Simulation summary

When Ca$_{2}$Hf$_{7}$O$_{16}$ in R$\bar{3}$ is calculated with r2SCAN meta-GGA, the r2SCAN-calculated ε$_{inf}$ is 4.23. We ran r2SCAN meta-GGA on a neutral O vacancy in CaCdHf$_{2}$O$_{6}$ in R3 and found that its change in net magnetic moment per vacancy is 0.00 μB. When Cu$_{2}$S$_{2}$SiTe in Imm2 is calculated with r2SCAN meta-GGA, the net magnetic moment μ is 0.00 μB per atom. We ran r2SCAN meta-GGA on Y(CO3)2 in C2/c and found that its maximum atomic magnetic moment μ$_{max}$ is 0.15 μB, its net magnetization is 0.12 T, its abs((N_↑ − N_↓)/(N_↑ + N_↓)) at E$_{F}$ is 100 % and its energy change from FM to the most stable non-FM ordering is 36 meV per magnetic atom. We ran r2SCAN meta-GGA on the (112) face of Ag$_{4}$Ba$_{3}$Cd$_{4}$ in Immm and found that its work function is 2.87 eV. We ran r²SCAN+rVV10 on BaGeZn in P6$_{3}$/mmc and found that its shear modulus is 34 GPa and its Young's modulus (Y) is 83 GPa. We ran r²SCAN, with a core hole on Au$_{4}$Ba$_{8}$O$_{16}$SrZr in P1 (element: Au) and found that its site-averaged gold 4f7/2 XPS binding energy calculated with a core hole is 84.63 eV and its span of 4f7/2 XPS binding energies over all gold sites is 1.60 eV. When AgCl$_{48}$K$_{7}$Rb$_{16}$Rh$_{8}$ in P$\bar{3}$m1 is calculated with HSEsol, the density is 2.80 g cm⁻³ and the formation energy with respect to competing phases is 7 meV/atom.